## clean (110) face of TiO2 in the rutile structure, surface Ti atom (bonded to 5 O, and to N of the adsorbate; 1.1 Å below the adsorbate-free surface's top heavy atom) beside the adsorbed product of the step Hf(NMe2)4 → Hf(NMe2)3* + NMe2*, at a coverage of 0.87/nm²
r2SCAN+rVV10 results
remark: the product may have lower forms
shortest Ti-O bond distance: 1.91 angstrom
longest Ti–O bond length: 2.08 angstrom
substrate–adsorbate bond distance d(Ti–N): 2.12 angstrom